Au-Zn-Ga compound AuZn$_{4}$Ga in No. 123, (110) surface plane, 4.8 Å film | r2SCAN+SOC (remark: doubtful) | electronic density of states near the Fermi level (within about 0.2 eV) 0.398 states/eV per atom
HfGe$_{3}$Si$_{2}$N$_{8}$ in No. 12, point defect Ge$_{Si}$ (q = 0), 28-atom cell | HSE06 | calculated largest gap near E$_{F}$ 2.541 eV | calculated electronic gap between occupied and empty levels 2.541 eV
Ca-Zn-In compound CaZnIn$_{5}$ in No. 123, point defect Na$_{Ca}$, 1 in 4 | r2SCAN+SOC | electronic density of states near the Fermi level (within about 0.4 eV) 0.407 states/eV per atom
2H-AlN, point defect Li$_{Al}$, 1 in 36 | PBEsol | total magnetic moment per cell 2 μ_B | highest spin magnetic moment among all atomic sites 0.301 μ_B